Calculated properties

formula, space group, functional, computed band gap [eV]
lithium technetium ruthenium silicide LiTcRu2Si2, "I4/mmm, #139", r2SCAN, 0.00